DFT results

formula, symmetry, method, result
KMnO2, "C2/m, No. 12", r2SCAN+rVV10, mass per unit volume 4.10 g/cm3; formation energy with respect to competing phases 18 meV/atom; cohesive energy (E_coh) 4.54 eV/atom
KBa4Sb3O, "I4/mcm, No. 140", r2SCAN, mass per unit volume 4.87 g/cm3; formation energy with respect to competing phases -47 meV/atom; cohesive energy (E_coh) 3.73 eV/atom
CsCuNiF6, "Imma, No. 74", r2SCAN+U, mass per unit volume 4.63 g/cm3; formation energy with respect to competing phases -7 meV/atom; electronic DOS g(EF) 0.08 per eV per atom
ScCoC2, "P4/nmm, No. 129", r2SCAN+rVV10, mass per unit volume 5.35 g/cm3; formation energy with respect to competing phases 2 meV/atom; cohesive energy (E_coh) 6.53 eV/atom; electronic DOS g(EF) 0.11 per eV per atom